| Compound | Space group | System | Theory | Remark | Result |
|---|---|---|---|---|---|
| m-ZrO2 | - | complex formed by germanium on the zirconium site and the oxygen vacancy, charge -1, spin 1/2, on the O site with 3 Zr at a mean 2.09 Å, about C1 symmetry, nucleus: O with 1 Ge at 1.88 Å and 2 Zr at 2.05 to 2.16 Å, 1.88 Å from the atom with the most spin | HSE06 hybrid DFT | - | ¹⁷O Fermi contact term -18.6 MHz; A_dip(¹⁷O) (A∥ = A_iso + 2A_dip) -5.66 MHz; ¹⁷O nuclear quadrupole coupling e²Qq/h -3.34 MHz; ηQ 0.44; net unpaired spin inside the atomic Voronoi polyhedron 0.036 electrons; s-projected spin magnetization within the atom's PAW sphere 0.002 electrons |
| θ-Al2O3 | C2/m | complex formed by silicon on the aluminum site and the oxygen vacancy, charge 0, spin 1/2, on the Al site with 4 O at a mean 1.77 Å and the O site with 3 Al at a mean 1.79 Å, about C1 symmetry, nucleus: O with 3 Al at 1.76 to 1.86 Å, 3.36 Å from the atom with the most spin | DD-PBE0 on HSE06 geometries | - | ¹⁷O Fermi contact term -33.5 MHz; A_dip(¹⁷O) (A∥ = A_iso + 2A_dip) -2.70 MHz; ¹⁷O nuclear quadrupole coupling e²Qq/h 4.22 MHz; net unpaired spin inside the atomic Voronoi polyhedron 0.023 electrons |
| baddeleyite-type HfO2 | - | complex formed by lutetium on the hafnium site and zirconium on the hafnium site, charge 0, spin 1/2, about C1 symmetry, nucleus: O with 2 Hf at 2.00 to 2.09 Å and 1 Lu at 2.14 Å, 2.86 Å from the atom with the most spin | DD-PBE0 on HSE06 geometries | - | ¹⁷O Fermi contact term -4.47 MHz; A_dip(¹⁷O) (A∥ = A_iso + 2A_dip) -4.69 MHz; ¹⁷O nuclear quadrupole coupling e²Qq/h 1.06 MHz; net unpaired spin inside the atomic Voronoi polyhedron 0.026 electrons |
| quartz (SiO2) | P3_221 | complex formed by germanium on the silicon site and a potassium interstitial defect, charge 0, spin 1/2, about C1 symmetry, nucleus: O with 1 Si at 1.60 Å, 1 Ge at 1.86 Å and 1 K at 2.46 Å, 1.86 Å from the atom with the most spin | r2SCAN on HSE06 geometries | this charge is never the stable one; in a test radical the isotropic part was over 25% off the all-electron value | ¹⁷O Fermi contact term -52.7 MHz; A_dip(¹⁷O) (A∥ = A_iso + 2A_dip) -6.83 MHz |
| cubic Y2O3 | Ia-3 | zinc on the yttrium site, charge +1, spin 1, on the Y site with 6 O at a mean 2.28 Å, about C2 symmetry, nucleus: O with 1 Zn at 2.17 Å and 3 Y at 2.32 to 2.38 Å, 2.94 Å from the atom with the most spin, mean of 2 alike | PBEsol on HSE06 geometries | a lower, rearranged state exists | ¹⁷O Fermi contact term -3.57 MHz; A_dip(¹⁷O) (A∥ = A_iso + 2A_dip) 5.08 MHz; ¹⁷O nuclear quadrupole coupling e²Qq/h -3.30 MHz; net unpaired spin inside the atomic Voronoi polyhedron 0.134 electrons |